Simulation summary

* Cu₂Ni₃ (space group R3̄m): LDA net magnetization 0.3 μB/atom
* SnGd₄PTe₂ (space group P2/m), P2/m-ordered, unlike-pair fraction 46%: r2SCAN net magnetization 3.6 μB/atom
* Fe3Al (space group Fm-3m), +1% biaxial strain in the (111) plane: HSE06 net magnetization 2.0 μB/atom [experiment: unstrained Fe3Al (Fm-3m): saturation moment per atom = 1.3 μB]
* Zn₃Cu₂CaO₆ (space group P31m): PBEsol net magnetization 0.2 μB/atom
* PbPu₃ (space group P4mm): PBEsol+SOC net magnetization 0.0 μB/atom
* GaIrCa₂O₆ (space group C2/m), (010) biaxial strain, ε = +0.75%: HSE06 net magnetization 0.2 μB/atom
* Ni₂Co₃Fe (space group Cmmm): r2SCAN net magnetization 1.6 μB/atom
* Ru₅CrSi₄ (space group P4/mmm): r²SCAN+SOC (remark: not the ground state) net magnetization 0.3 μB/atom
* ZnIr₂Fe (space group P4/mmm), (001) biaxial strain, ε = +1%: WC net magnetization 0.0 μB/atom
* FeNi₃ (space group I4/mmm), in the unit cell of Ni₃Sn: HSE06 net magnetization 1.4 μB/atom [experiment: unstrained FeNi3 (Cu3Au type, Pm-3m): saturation moment per atom = 1.2 μB (ordered, approximate)]
* NiGeO₃ (space group R32), R32-ordered, unlike-pair fraction 75%: N12 net magnetization 0.4 μB/atom
* Al₂Fe₅Cr (space group I4/mmm), uniaxial strain ∥ [001]: -2.4%: PBEsol net magnetization 0.5 μB/atom